At the PBEsol ΔSCF on r2SCAN+rVV10 geometries level, a Ti atom (in Cl3Ti; bonded to 3 Cl, and to 3 O of the surface) of the adsorbed product of the step TiCl4 → TiCl3* + Cl* on bare r-TiO₂(110) (rutile phase) (coverage 0.87 per nm²) (remark: its lab check passed, but had no case like this; the product may have lower forms; less sure for a transition metal in a compound) shows a core-level Ti 2p3/2 binding-energy shift (relative to the substrate's own line) of -0.19 eV.